## CdPb₃Sn₂Te₆ in Amm2, No. 38
MS-PBEl results
formation energy from the elements: -0.31 eV per atom

## GeIrMgRu in F4̄3m, No. 216
TM results
theoretical bandgap: 0.00 eV

## AuCdNiSr in R3m, No. 160
MACE-MPA-0 (machine-learned potential) results
V/N: 24.3 A^3/atom

## strontium dioxide in Cmcm, No. 63, biaxial ε_∥ = -1%, (001) plane
r²SCAN results
static ε_r: 6.4

## AsCsZn in P6₃/mmc, No. 194
r²SCAN results
remark: doubtful: two programs disagree under PBEsol
lattice thermal conductivity at 300 K, averaged over x, y and z: 2.782 W/(m K)
in-plane (⊥ c) lattice thermal conductivity at 300 K: 3.460 W/(m K)
lattice thermal conductivity κ_L along c at 300 K: 1.426 W/(m K)
directionally averaged lattice thermal conductivity at 300 K without isotope scattering: 2.821 W/(m K)

## As₂B₄InP₃ in R3m, No. 160
TASK results
density of states within about 0.2 eV of the Fermi energy: 0.157 states/eV per atom

## Se₅SnZn₄ in I4/mmm, No. 139
GGA-PBEsol results
V/N: 20.0 A^3/atom

## TaNb2Mo3 in P2/m
r²SCAN results
density of states within about 0.4 eV of the Fermi energy: 0.720 states/eV per atom

## Cs2Zn3Zr2S8 in P-1
r2SCAN+rVV10 results
remark: doubtful
direction-averaged hole mass m_h (harmonic mean): 0.703 m_0

## Ca₂OSb₂Zn₂ in P6₃/mmc, No. 194
PET-OMAD-S (machine-learned potential) results
shear modulus (VRH average): 26.61 GPa
polycrystalline Young's modulus (Hill): 69.07 GPa
C11: 101.2 GPa
C12: 55.03 GPa
C13: 33.79 GPa
C33: 76.68 GPa

## NaBaAs in F-43m
MS2 results
m_e*: 0.23 m_0

## O₅Sr₂W in C2/c, No. 15
HSE12 results
V/N: 14.6 A^3/atom